formula, space group, system, method, remark, result, experimental value
tetragonal Nb-Au compound Nb₈Au, I4/mmm, (001)-plane biaxial strain: +2%, DFT (r2SCAN), -, unit cell dimension a 9.934 Å; c lattice constant 3.331 Å; crystallographic density D_x 9.498 g/cm³; mean nearest-neighbor separation 2.847 Å; shortest center-to-vertex distance in the Nb coordination polyhedron 2.812 Å; longest Nb–X distance (X = first-shell neighbor) 3.365 Å, -
Au4S3, I41/amd, -, DFT (LDA), -, DOS within ~0.4 eV of E_F 0.419 states/eV per atom, -
monoclinic NaCrHfTe₄ (sodium chromium hafnium telluride), Cm, alternating spin-up and spin-down (010) planes, HISS, -, total magnetic moment per atom 0.00 μB/atom, -
Mg2CdZn4O7, R3m, -, MACE-MPA-0 (machine-learned potential), -, enthalpy of formation -1.82 eV/atom, -
rhombohedral SSb₄Se₃Te₂, R3m, -, r²SCAN+D3(BJ), -, CBM effective mass 0.16 m_0, -
tetragonal BMgN₃Sr₂, P4/mmm, -, DFT (r2SCAN), -, enthalpy of formation -0.95 eV/atom, -
tetragonal Fe-Pt-Ni compound FePt₆Ni, P4/mmm, "biaxially strained by +2% in the (001) plane, cell otherwise fixed", PBEsol+DMFT, -, calculated bandgap energy 0.00 eV, -
rhombohedral RbNa₂Cu₃P₂ (rubidium sodium copper phosphide), R3̄m, -, PBEsol+D3(BJ), -, volume per atom 18.5 A^3/atom, -
tetragonal Au₄Se₅Te, I4/m, cell parameters taken from Ag₄TeSe₅, AM05, -, DOS within ~0.2 eV of E_F 0.462 states/eV per atom, -
tetragonal BrCN, I4mm, -, PET-MAD-S 1.6+D3(BJ) (machine-learned potential), -, enthalpy of formation 0.39 eV/atom, BrCN (Pmmn): formation enthalpy = 33.58 kcal/mol (298 K)
hexagonal B₂InN₃, P6₃/m, -, DFT (LDA), doubtful: it includes the strain energy of another functional's geometry, enthalpy of formation -0.81 eV/atom, -
CoPd, Pm-3m, on the lattice of CoNi, AM05, -, total magnetic moment per atom 0.94 μB/atom, "unstrained CoPd (Fm-3m): saturation moment per atom = 1.16 μB (extrapolated to 0 K and infinite field, magnetic induction)"
trigonal NaCuCdS₂ (sodium copper cadmium sulfide), P3m1, external pressure of 3 GPa, DFT (r2SCAN), -, volume per atom 19.0 A^3/atom, -
cubic Ta-Mo-Os compound Ta₂MoOs, Fm3̄m, (111)-plane biaxial strain: +3%, DFT-PBEsol, -, volume per atom 16.5 A^3/atom, -
tetragonal Sc-Hf-In compound Sc₂HfIn, P4/mmm, -, HSE12s, without LO-TO splitting, ω_max(Γ) 202 cm^-1, -
ε-tantalum nitride, P6̄2m, -, TPSS, -, DOS within ~0.2 eV of E_F 0.096 states/eV per atom; total energy with respect to the WC structure type 7.040 meV/atom, -